- WReSSe3 [#31]: rVV10 E_form -0.34 eV per atom
- ZnSiO3 ilmenite, Ge_Si defect, 25% Ge: DFT-HSE06 lattice parameter a 4.801 Å, lattice parameter c 13.83 Å, ⟨d_NN⟩ (dopant site, 6-fold coordination) 1.875 Å, relative change in mean atomic volume 2.567 %